First-principles data

Within r2SCAN, SiO₂ (P2₁/c) (-1.6% equibiaxial strain in (001)) is found to have a lowest optical phonon at the zone centre (negative if imaginary) of 27.15 cm⁻¹, a mean electronic relative permittivity of 2.222 and a long-wavelength refractive index (mean over directions) of 1.490. In experiments on unstrained SiO2 (amorphous), the electronic permittivity is 2.098 (extrapolated from visible refractive index, refractive index dispersion). In experiments on unstrained SiO2 (quartz, P3121), the refractive index is 1.544 (at 589 nm, birefringent). Pt2Si (I4/mmm) (+1.8% shear strain between [110] and [001]) was studied in optB88-vdW, where its lowest optical phonon at the zone centre (negative if imaginary) equals 120.1 cm⁻¹. Cu₂HgPbS₄ (I4̄2m) was studied in PET-OMat-S (machine-learned potential), where its lowest optical phonon at the zone centre (negative if imaginary) equals 48.52 cm⁻¹. Within HSE06, Cu4Si (I-42m) is found to have a lowest optical phonon at the zone centre (negative if imaginary) of 58.75 cm⁻¹. Within r2SCAN, Mg₂ZnCdPt₂O₈ (Imm2) is found to have a lowest optical phonon at the zone centre (negative if imaginary) of 113.8 cm⁻¹. BaScSn (P4/nmm) was studied in SevenNet-l3i5 (machine-learned potential) (remark: doubtful: it relaxed to a cell whose proportions differ from the given one's by over 8%), where its lowest optical phonon at the zone centre (negative if imaginary) equals 52.15 cm⁻¹. AgH (P6₃/mmc) was studied in PET-OMAD-S (machine-learned potential), where its lowest optical phonon at the zone centre (negative if imaginary) equals -751.1 cm⁻¹. Within PBEsol, ZrRu₂Si₂ (I4/mmm) is found to have a lowest optical phonon at the zone centre (negative if imaginary) of 104.6 cm⁻¹, a resistivity from phonons at 300 K (in the basal plane) of 29.02 μΩ cm, a resistivity from phonons at 300 K (along c) of 15.69 μΩ cm, an electron-phonon coupling constant λ of 0.435 and an electrons' mean free path at 300 K of 5.806 nm. Within LDA, Na₃HF₂ (Immm) is found to have a lowest optical phonon at the zone centre (negative if imaginary) of 161.1 cm⁻¹. PbPtS3Te (P3m1) was studied in r2SCAN+rVV10, where its lowest optical phonon at the zone centre (negative if imaginary) equals 15.47 cm⁻¹. Ag₂CuSiTe₄ (I4̄2m) (uniaxial strain ∥ [001]: +1%) was studied in r2SCAN, where its lowest optical phonon at the zone centre (negative if imaginary) equals 46.99 cm⁻¹. NiAlGe (F4̄3m) (at 8 GPa) was studied in N12, where its lowest optical phonon at the zone centre (negative if imaginary) equals 241.7 cm⁻¹. HfSe (P6̄m2) was studied in HSE06, where its lowest optical phonon at the zone centre (negative if imaginary) equals 217.0 cm⁻¹. YNiZnSi₂ (I4̄m2) was studied in HSE06, where its lowest optical phonon at the zone centre (negative if imaginary) equals 122.0 cm⁻¹. In₂GaAlSb₄ (P4̄m2) was studied in PET-OMat-S+D3(BJ) (machine-learned potential), where its lowest optical phonon at the zone centre (negative if imaginary) equals 34.74 cm⁻¹, its mean lattice thermal conductivity at 300 K equals 9.427 W/(m K), its lattice thermal conductivity across the c axis at 300 K equals 9.867 W/(m K), its lattice thermal conductivity along the c axis at 300 K equals 8.547 W/(m K) and its mean lattice thermal conductivity at 300 K with a single isotope of each element equals 9.491 W/(m K). ZnTe (P6422) was studied in PBEsol, where its lowest optical phonon at the zone centre (negative if imaginary) equals 43.38 cm⁻¹.